Calculated properties

Task: estimate the TM result for the neutral Zn vacancy (V_{Zn}) in ZnRh3Sr2 (R-3m, rhombohedral) (supercell size: 24 atoms).
Answer: D(E) averaged from about 0.4 eV below to about 0.4 eV above E_F 1.010 states/eV per atom

Task: estimate the DFT (PBEsol) result for substitutional P on the O site (P_{O}) (6-fold site) in RuSrBa2O6 (I4/m, tetragonal) (sublattice concentration 1/24) (remark: not the ground state).
Answer: D(E) averaged from about 0.4 eV below to about 0.4 eV above E_F 0.423 states/eV per atom, spin polarization P close to the Fermi level 51.20 %, total spin moment m_s of the cell 6.616 μ_B and highest spin moment of any atom 1.054 μ_B

Task: estimate the vdW-DF3-opt1 result for Sn3SSe5 (P31m, trigonal).
Answer: reciprocal of the direction-averaged inverse hole effective mass 0.648 m₀

Task: estimate the r2SCAN+SOC result for substitutional Ta on the Sc site (Ta_{Sc}) (next to 3 C) in Sc8C3O (R-3m, rhombohedral) (sublattice concentration 1/16) (remark: doubtful: it includes the strain energy of another functional's geometry).
Answer: energy of substitution 0.1 eV

Q: What does r2SCAN meta-GGA give for the neutral Sr vacancy (V_{Sr}) in SrZnO2 (strontium zinc oxide) (P3121, trigonal) (supercell size: 36 atoms)?
A: The total spin moment m_s of the cell is 2 μ_B and the highest spin moment of any atom is 0.181 μ_B.

Task: estimate the HSE06 hybrid DFT result for a (11-20)-oriented Mo3Ti2 surface (R-3m, rhombohedral) (11.0 Å thick film).
Answer: D(E) averaged from about 0.2 eV below to about 0.2 eV above E_F 0.737 states/eV per atom

Q: What does DFT (PBEsol) give for AlCoMoTi (F-43m, cubic)?
A: The D(E) averaged from about 0.4 eV below to about 0.4 eV above E_F is 1.132 states/eV per atom, the spin polarization P close to the Fermi level is 0.37 %, the highest spin moment of any atom is 1.368 μ_B, the arithmetic mean of the Voigt and Reuss shear moduli is 37.35 GPa, the VRH Young's modulus is 104.3 GPa and the elastic tensor component C11 is 186.8 GPa.

Q: What does HISS give for Al3Zr2Hf2 (P6/mmm, hexagonal)?
A: The D(E) averaged from about 0.4 eV below to about 0.4 eV above E_F is 0.371 states/eV per atom.

Task: estimate the r2SCAN+rVV10 result for Al3Ni5 (Pbam, orthorhombic).
Answer: D(E) averaged from about 0.4 eV below to about 0.4 eV above E_F 0.435 states/eV per atom

Task: estimate the HSE06 hybrid DFT result for Mo2TaB2 (P4/mbm, tetragonal) (remark: doubtful: it includes the strain energy of another functional's geometry).
Answer: heat of formation -0.5 eV per atom

Task: estimate the r2SCAN+SOC result for substitutional Zr on the Ti site (Zr_{Ti}) in CuNi2Ti (Pmmn, orthorhombic) (sublattice concentration 1/8).
Answer: D(E) averaged from about 0.4 eV below to about 0.4 eV above E_F 0.528 states/eV per atom

Task: estimate the PET-MAD-S 1.6 (machine-learned potential) result for Si substituting for P in NaInP (C2/m) (1 in 12).
Answer: energy of substitution 1.5 eV

Q: What does HSE12s give for a (110)-oriented Al2Ag2Sr surface (P4/nmm, tetragonal) (4.4 Å thick film)?
A: The calculated E_g is 0.0 eV.

Q: What does optB88-vdW give for a (001)-oriented Pd2Ge3 surface (Pnma, orthorhombic) (9.5 Å thick film) (remark: doubtful: it includes the strain energy of another functional's geometry)?
A: The surface energy γ is 1.2 J m-2.

Task: estimate the r2SCAN+SOC result for the (110) surface of LaTa2Ru3 (P4/mmm) (6.6 Å film).
Answer: vacuum work function 3.8 eV

Q: What does DFT-LDA give for Zr3PtNi2Zn3 (P-62m)?
A: The D(E) averaged from about 0.2 eV below to about 0.2 eV above E_F is 0.744 states/eV per atom.